Computed values

HSE06 predicts that oxygen vacancy in amorphous Sn–Zn–O (Sn:Zn = 2:1) (Fermi level at the conduction band minimum, against ½O2) (remark: a learned potential made the glass; not checked against measurements; some of its traps are shallow in r2SCAN, and may ionise in a larger cell) has a formation energy spread (1σ) over sites at charge 0 of 0.53 eV.

r2SCAN predicts that interstitial H in amorphous In2O3 (in cells of 150 atoms) (Fermi level at the conduction band minimum, against ½H2) (remark: a learned potential made the glass; not checked against measurements) has a formation energy spread (1σ) over sites at charge +1 of 0.23 eV and a site-to-site spread (1σ) in the formation energy of the -1 state with only the hydride counted for the -1 state of 0.36 eV.

DD-PBE0 predicts that an O vacancy in amorphous In-Zn oxide (In:Zn = 2:1) (Fermi level at the conduction band minimum, against ½O2) (remark: a learned potential made the glass; not checked against measurements) has a formation energy spread (1σ) over sites at charge +2 of 0.43 eV.

HSE06 predicts that oxygen vacancy in amorphous In–Hf–O (In:Hf = 5:1) (Fermi level at the conduction band minimum, against ½O2) (remark: a learned potential made the glass; not checked against measurements; some of its traps are shallow in r2SCAN, and may ionise in a larger cell) has a formation energy spread (1σ) over sites at charge 0 of 0.48 eV.